Simulation summary

According to GGA-PBEsol, ZnCu2PdY4 (#166) has a mean atomic volume of 20.7 Å3/atom.

According to PET-OMat-S (machine-learned potential), CrLiTe2 (#164) has a mean atomic volume of 23.3 Å3/atom.